Crystal & System & Method & Remark & Electron injection barrier at the electrode from which the polarization points away [eV] & n-type Schottky barrier with polarisation pointing towards the interface [eV] & Hole barrier height for polarization directed away from the interface [eV] & Hole Schottky barrier height with polarization pointing toward the interface [eV] \\
\hline
short-circuited RuAl(110)/Hf$_{0.5}$Zr$_{0.5}$O$_2$(001)/RuAl(110) capacitor with a ferroelectric Pca2_1 film & 8 cation planes thick, ordered alloy, CsCl-type RuAl strained to fit the film, abrupt single-domain model, polarization counted from cubic fluorite, with 1 O removed for each outermost cation at its top interface, polarized away from the top interface & LDA on r2SCAN+rVV10 geometries & the same calculation in HSE06 missed its lab check & 1.18 & 1.46 & 2.83 & 2.56 \\
ferroelectric Pca2_1 ZrO$_2$(001) film sandwiched between W(110) electrodes under short-circuit conditions & 8 cation planes thick, bcc W strained to fit the film, abrupt single-domain model, polarization counted from cubic fluorite, with 1/2 F added for each outermost cation at its top interface, polarized away from the top interface & TASK on r2SCAN+rVV10 geometries & the same calculation in HSE06 missed its lab check & 1.57 & 2.23 & 3.55 & 2.90 \\